Compound & Space group & Case & Theory & Result \\
\hline
AgCu2 & Fd-3m & neutral Ag vacancy, 24-atom cell & HSE06 & density of electronic states g(E) within roughly 0.4 eV on either side of the Fermi level 0.239 states/eV per atom \\
A15 Nb3Al & Pm-3n & Rh substituting for Nb, 1 in 24 & AM05 & density of electronic states g(E) within roughly 0.4 eV on either side of the Fermi level 1.130 states/eV per atom \\
La2Pd3InGa4 intermetallic & C222 & Si incorporated on the Ga sublattice (Si_Ga) (site 1 of 3), 1 out of 12 & PBEsol & density of electronic states g(E) within roughly 0.4 eV on either side of the Fermi level 0.559 states/eV per atom \\
TaMo2C2 (tantalum molybdenum carbide) & C2/m & - & r2SCAN+SOC & density of electronic states g(E) within roughly 0.4 eV on either side of the Fermi level 0.478 states/eV per atom \\
Al2Sc6CN & I4/mmm & Ge incorporated on the Al sublattice (Ge_Al), 1 out of 6 & vdW-DF3-opt2 & density of electronic states g(E) within roughly 0.4 eV on either side of the Fermi level 0.389 states/eV per atom \\
Ga2B3N3As2 & Cm & Ge incorporated on the As sublattice (Ge_As) (3-fold site), 16.7% Ge substitution & r2SCAN & density of electronic states g(E) within roughly 0.4 eV on either side of the Fermi level 0.062 states/eV per atom \\
Al3Ga3NAs5 & Pm & neutral Al vacancy (V_Al) (next to 2 N), supercell of 24 atoms & PBEsol & density of electronic states g(E) within roughly 0.4 eV on either side of the Fermi level 0.245 states/eV per atom \\
Mg2Pd5P2 & P4/mmm & Li substituting for Pd (14-fold site), 1 in 20 & r2SCAN-L & density of electronic states g(E) within roughly 0.4 eV on either side of the Fermi level 0.248 states/eV per atom \\
Ti4Ru5Ga intermetallic & P4/mmm & Al incorporated on the Ga sublattice (Al_Ga), 1 out of 4 & PBEsol & density of electronic states g(E) within roughly 0.4 eV on either side of the Fermi level 0.320 states/eV per atom \\
Nb3Au intermetallic & Pm-3n & Ca incorporated on the Au sublattice (Ca_Au), 1 out of 8 & r2SCAN & density of electronic states g(E) within roughly 0.4 eV on either side of the Fermi level 1.108 states/eV per atom \\
Al2Cu2PdFeHf2 & Pmm2 & Ni incorporated on the Pd sublattice (Ni_Pd), 1 out of 4 & r2SCAN & density of electronic states g(E) within roughly 0.4 eV on either side of the Fermi level 0.434 states/eV per atom; net magnetic moment of the simulation cell (spin only) 0.000 μB; maximum spin magnetic moment on a single atom 1.957 μB \\
TaNbC2 (tantalum niobium carbide) & P4/nmm & - & PBEsol & density of electronic states g(E) within roughly 0.4 eV on either side of the Fermi level 0.334 states/eV per atom \\
CeSeH & P6_3/mmc & Te incorporated on the Se sublattice (Te_Se), 1 out of 8 & SOGGA & density of electronic states g(E) within roughly 0.4 eV on either side of the Fermi level 2.152 states/eV per atom; spin polarisation of the electronic states near the Fermi level 74.83 %; net magnetic moment of the simulation cell (spin only) 7.684 μB; maximum spin magnetic moment on a single atom 0.874 μB \\
Zr2TiC2 (zirconium titanium carbide) & C2/m & neutral C vacancy (V_C) (next to 1 Ti and 5 Zr), supercell of 30 atoms & r2SCAN & density of electronic states g(E) within roughly 0.4 eV on either side of the Fermi level 0.503 states/eV per atom \\
TiTa2Ru6Al3 intermetallic & P-3m1 & W incorporated on the Ta sublattice (W_Ta), 25% W substitution & HSE06 & density of electronic states g(E) within roughly 0.4 eV on either side of the Fermi level 0.230 states/eV per atom \\
Al3Cu2NiHf2Sc & Amm2 & - & HSE06 & density of electronic states g(E) within roughly 0.4 eV on either side of the Fermi level 0.440 states/eV per atom \\
La5Ru2Zn intermetallic & Fmmm & neutral Ru vacancy (V_Ru), supercell of 32 atoms & HSE06 & density of electronic states g(E) within roughly 0.4 eV on either side of the Fermi level 0.851 states/eV per atom \\
1T-NbTe2 & - & Sn incorporated on the Te sublattice (Sn_Te), 12.5% Sn substitution & LDA & density of electronic states g(E) within roughly 0.4 eV on either side of the Fermi level 0.657 states/eV per atom \\
Ca2Pt7GaP3 (calcium platinum gallium phosphide) & I-4m2 & neutral Pt vacancy (V_Pt) (site 3 of 4), supercell of 26 atoms & r2SCAN & density of electronic states g(E) within roughly 0.4 eV on either side of the Fermi level 0.338 states/eV per atom \\
Cr5B6 (chromium boride) & Cmmm & Ni incorporated on the Cr sublattice (Ni_Cr) (site 2 of 3), 1 out of 20 & HSE06 & density of electronic states g(E) within roughly 0.4 eV on either side of the Fermi level 0.372 states/eV per atom \\
Ge2Si3C5 & P1 & - & r2SCAN+SOC & density of electronic states g(E) within roughly 0.4 eV on either side of the Fermi level 0.115 states/eV per atom \\
Sr2Ag2PBi & P3m1 & neutral Ag-on-Bi antisite, 24-atom cell & HSE06 & density of electronic states g(E) within roughly 0.4 eV on either side of the Fermi level 0.213 states/eV per atom \\
Zr3TiN4 (zirconium titanium nitride) & P-1 & P incorporated on the N sublattice (P_N) (next to 1 Ti and 5 Zr), 1 out of 16 & PBEsol & density of electronic states g(E) within roughly 0.4 eV on either side of the Fermi level 0.382 states/eV per atom \\
Nb3Ir & Pm-3n & - & r2SCAN & density of electronic states g(E) within roughly 0.4 eV on either side of the Fermi level 0.671 states/eV per atom \\
TaSn3S8 (tantalum tin sulfide) & C2/m & As incorporated on the S sublattice (As_S) (site 3 of 4), 1 out of 24 & MGGAC & density of electronic states g(E) within roughly 0.4 eV on either side of the Fermi level 0.159 states/eV per atom \\
LiUN2 & I41/amd & Y substituting for U, 25% Y & optB88-vdW & density of electronic states g(E) within roughly 0.4 eV on either side of the Fermi level 0.677 states/eV per atom; spin polarisation of the electronic states near the Fermi level 30.81 %; net magnetic moment of the simulation cell (spin only) 0.991 μB; maximum spin magnetic moment on a single atom 0.372 μB \\
HfTaSe (hafnium tantalum selenide) & P4/nmm & Nb incorporated on the Ta sublattice (Nb_Ta), 1 out of 8 & MS-B86bl & density of electronic states g(E) within roughly 0.4 eV on either side of the Fermi level 0.558 states/eV per atom \\
La2NiZn3 intermetallic & Pmm2 & Ga incorporated on the Zn sublattice (Ga_Zn) (next to 1 Ni and 2 Zn), 1 out of 12 & BEEF-vdW & density of electronic states g(E) within roughly 0.4 eV on either side of the Fermi level 0.892 states/eV per atom \\
LaHfP2 (lanthanum hafnium phosphide) & R-3m & neutral antisite Hf on the La sublattice (Hf_La), supercell of 28 atoms & HSE06 & density of electronic states g(E) within roughly 0.4 eV on either side of the Fermi level 0.301 states/eV per atom \\
Pb3Sn2HgSe6 (lead tin mercury selenide) & P-1 & Sb incorporated on the Pb sublattice (Sb_Pb) (site 2 of 2), 1 out of 9 & rev-vdW-DF2 & density of electronic states g(E) within roughly 0.4 eV on either side of the Fermi level 0.182 states/eV per atom \\
Ta4MoCr & P4/mmm & neutral Ta-on-Mo antisite, 24-atom cell & r2SCAN & density of electronic states g(E) within roughly 0.4 eV on either side of the Fermi level 1.039 states/eV per atom \\
C15 Cr2Ta & - & Mo incorporated on the Cr sublattice (Mo_Cr), 1 out of 16 & PBEsol & density of electronic states g(E) within roughly 0.4 eV on either side of the Fermi level 1.056 states/eV per atom \\